{"formula": "B3CsO5", "sg": "P2_12_12_1", "xc": "r2SCAN", "cohesive energy [eV per atom]": 6.31}